Y3Ni2Ge3 in Cmcm
functional: r2SCAN
density: 6.58 g/cm³
energy above competing phases: -8 meV/atom
cohesive energy: 5.04 eV/atom
states at Fermi level: 0.30 per eV per atom

Y4Mo4O11 in Pbam, (1 1 0) surface
functional: r2SCAN
remark: may be polar
surface energy: 1.66 J/m²

CuPt-ordered Ga0.5Al0.5As in R3m, neutral Ga-site vacancy (V(Ga)), under gallium-rich conditions
functional: r2SCAN
formation energy: 4.09 eV

Sn3Te4 in R-3m
functional: r2SCANh
formation energy: -0.22 eV per atom

CaMg11Al in C2/m
functional: r2SCAN
shear modulus: 27 GPa
Young's modulus: 65 GPa

CaZn2P2 in P-3m1
functional: r2SCAN+rVV10
formation energy: -0.84 eV per atom

WMnP2 in P63/mmc
functional: r2SCAN
bulk modulus: 150 GPa

La11BiGa20O48 in F222
functional: HSE06
calculated least direct gap: 4.34 eV
calculated band gap with spin-orbit coupling: 4.21 eV
density: 6.41 g/cm³
energy above competing phases: 3 meV/atom

Ca16CeZr15O48 in P-1
functional: r2SCAN0
formation energy: -3.63 eV per atom

Ga4GeSb2Te in I-42m
functional: a search for surface states (r2SCAN+rVV10)
remark: may differ on a face or cut of like energy; a narrow gap among heavy atoms, without spin-orbit coupling
calculated semilocal surface band gap: 0.55 eV

tetragonal spinel LiZnNbO4 in P4322
functional: HSE06
net magnetic moment: 0.00 μB per atom

SmLuO3 in Pnma
functional: r2SCAN
volume: 14.0 Å³ per atom

PtAl16Ti7O40 in Fmm2, (011) surface
functional: r2SCAN
surface energy: 1.06 J/m²

Sr5Sn2As6 in Pbam, (1 0 0) surface
functional: r2SCAN
remark: may be polar
surface energy: 0.63 J/m²

CaTa11N12 in R32, (11-20) surface
functional: r2SCAN
surface energy: 2.31 J/m²

Sr2Au3Si in Pmm2
functional: r2SCAN
shear modulus: 25 GPa
Young's modulus: 67 GPa

MnSnI4 in P2/c
functional: r2SCAN+rVV10
density: 5.05 g/cm³
energy above competing phases: 10 meV/atom
cohesive energy: 2.78 eV/atom

ZnSc2O4 spinel, neutral O-site vacancy (V(O)), under oxygen-rich conditions
functional: r2SCAN
formation energy: 6.18 eV

HfZr2 in P6/mmm
functional: r2SCAN
net magnetic moment: 0.00 μB per atom

ScPdSi in Pnma
functional: r2SCAN+rVV10
shear modulus: 53 GPa
Young's modulus: 141 GPa

Ta4NbGe3 in I4/mcm
functional: r2SCAN
net magnetic moment: 0.00 μB per atom

NdAg6Zn6 in Immm, (011) surface
functional: RPBE
adsorption energy of whole O2 in RPBE: -1.27 eV

Ag2CoO5 in C2/c, (1 1 -1) surface
functional: r2SCAN
surface energy: 0.22 J/m²

SrNiO3 (strontium nickelate) in Pm-3m, (2 1 1) surface
functional: RPBE
adsorption energy of O by RPBE: 2.22 eV

ordered W0.25Mo0.75Se2 in P-6m2
functional: HSE06
calculated band gap: 1.33 eV

ordered ZnTe0.5Se0.5 in P-4m2
functional: HSE06+D3
calculated least direct gap: 2.03 eV
calculated band gap with spin-orbit coupling: 1.78 eV
density: 5.65 g/cm³
energy above competing phases: 24 meV/atom
lab value: ZnTe0.5Se0.5 (alloy, F-43m): band gap 2.3 eV, band gap 2.12 eV

Mo5Ge3 in I4/mcm
functional: r2SCAN
volume: 15.0 Å³ per atom

MnRu4Ga3 in I4/mmm
functional: r2SCAN
elongation of the equilibrium shape: 1
flatness of the equilibrium shape: 1.05
share of the equilibrium shape on its main form of face: 49 %
mean surface energy of the equilibrium shape: 2.25 J/m²
formation energy of a 5 nm particle: -0.101 eV per atom
sphericity of the equilibrium shape: 0.96

Gd2TiO5 in Pnma, Zn interstitial (Zn(i))
functional: r2SCAN
volume that one added Zn atom takes up: 7.7 Å³
change of the cell's net moment with one Zn atom added: 2 μB

pyrochlore Sc2Si2O7 in Fd-3m, Sb on Si's site
functional: the study of a defect (r2SCAN, against HSE06's band edges, with one trapped carrier's self-interaction removed)
defect's formation energy in mid-gap, under the growth that favours it: 0.84 eV

Sr(N3)Cl in P21/m
functional: r2SCAN
density: 3.23 g/cm³
energy above competing phases: 28 meV/atom
cohesive energy: 4.52 eV/atom

MgHfIr2 in Fm-3m
functional: PBEsol
density: 15.44 g/cm³
energy above competing phases: -82 meV/atom
states at Fermi level: 0.07 per eV per atom